Relaxed structures from a DFT study of the reaction SiH2Cl2* → SiHCl2* + H* on Si-terminated IrSi(011) (axes b < a < c) precovered with 2.5 CH2CHCH2 per nm²

They can include metastable forms and reference structures, such as a clean host or a free molecule. Learned potentials proposed many of the starting structures, and made any amorphous part.

A slab (C12H20Ir48Si48), relaxed in rev-vdW-DF2 with the first 48 atoms held:
128
Lattice="13.176 0 0 -5.5698 11.9409 0 0 0 25" pbc="T T F"
Si 6.923 2.416 6
Si -0.296 2.818 6
Si 2.237 5.401 6
Si 8.194 5.803 6
Si -2.449 8.386 6
Si 3.507 8.788 6
Si 6.04 11.371 6
Si -1.179 11.774 6
Ir 0.398 0.6 6.788
Ir 4.62 2.107 6.788
Ir 8.888 3.585 6.788
Ir -0.066 5.092 6.788
Ir 4.201 6.571 6.788
Ir 8.423 8.078 6.788
Ir -0.485 9.556 6.788
Ir 3.737 11.063 6.788
Ir 6.696 0.194 7.05
Ir 10.963 1.672 7.05
Ir 2.009 3.179 7.05
Ir 6.277 4.657 7.05
Ir -2.677 6.164 7.05
Ir 1.59 7.643 7.05
Ir 5.812 9.15 7.05
Ir -3.096 10.628 7.05
Si 2.703 0.961 7.837
Si 8.66 1.364 7.837
Si 11.193 3.947 7.837
Si 3.973 4.349 7.837
Si 6.506 6.932 7.837
Si -0.713 7.334 7.837
Si 1.82 9.917 7.837
Si 7.777 10.319 7.837
Si 12.434 0.724 8.916
Si 5.215 1.126 8.916
Si 7.747 3.709 8.916
Si 0.528 4.111 8.916
Si 3.061 6.694 8.916
Si 9.018 7.096 8.916
Si -1.625 9.68 8.916
Si 4.331 10.082 8.916
Ir 10.131 0.415 9.704
Ir 1.222 1.894 9.704
Ir 5.444 3.401 9.704
Ir 9.712 4.879 9.704
Ir 0.758 6.386 9.704
Ir 5.025 7.864 9.704
Ir -3.929 9.371 9.704
Ir 0.339 10.849 9.704
Ir 7.513 1.494 9.922
Ir -1.371 2.955 9.885
Ir 2.827 4.479 9.922
Ir 7.119 5.941 9.885
Ir -1.86 7.464 9.922
Ir 2.432 8.926 9.885
Ir 6.63 10.45 9.922
Ir -2.254 11.911 9.885
Si 3.493 2.265 10.699
Si 9.534 2.63 10.68
Si -1.193 5.25 10.699
Si 4.848 5.615 10.68
Si 7.297 8.236 10.699
Si 0.161 8.601 10.68
Si 2.61 11.221 10.699
Si -4.525 11.586 10.68
Si 0.099 2.01 11.905
Si 6.041 2.415 11.885
Si 8.589 4.995 11.905
Si 1.355 5.4 11.886
Si 3.903 7.981 11.905
Si -3.332 8.385 11.885
Si -0.784 10.966 11.905
Si 5.158 11.37 11.885
Ir 10.933 1.744 12.501
Ir 6.247 4.729 12.501
Ir 1.56 7.714 12.502
Ir -3.126 10.7 12.501
Ir 6.767 0.207 12.567
Ir 8.316 2.744 12.643
Ir 2.081 3.192 12.567
Ir 3.63 5.729 12.643
Ir -2.606 6.177 12.567
Ir -1.057 8.714 12.643
Ir 5.884 9.162 12.567
Ir 7.433 11.7 12.643
Ir 4.111 1.229 12.67
Ir -0.576 4.213 12.67
Ir 7.914 7.199 12.669
Ir 3.227 10.184 12.67
Si 9.063 0.53 13.549
Si 4.376 3.515 13.549
Si -0.31 6.501 13.549
Si 8.18 9.486 13.549
Si 1.819 0.89 13.555
Si 10.309 3.876 13.556
Si 5.622 6.861 13.556
Si 0.936 9.846 13.556
C 6.816 0.169 14.81
C 2.129 3.152 14.81
C -2.557 6.138 14.81
C 5.933 9.124 14.81
H 6.109 0.967 15.071
H 1.417 3.947 15.072
H 9.913 6.938 15.072
H 5.227 9.922 15.072
C 1.635 1.765 15.233
C 10.117 4.754 15.232
C 5.432 7.739 15.232
C 0.745 10.726 15.232
C 8.244 0.514 15.267
C 3.556 3.504 15.267
C -1.128 6.481 15.268
C 7.362 9.468 15.267
H 0.562 1.782 15.49
H 9.042 4.776 15.478
H 4.358 7.76 15.481
H -0.33 10.746 15.479
H 8.295 1.512 15.732
H 3.603 4.505 15.725
H -1.076 7.477 15.736
H 7.413 10.466 15.733
H 3.974 2.77 15.974
H -0.711 5.738 15.967
H 7.779 8.727 15.968
H 3.091 11.715 15.97
H 2.196 1.328 16.074
H 10.669 4.316 16.079
H 5.986 7.302 16.078
H 1.297 10.288 16.079
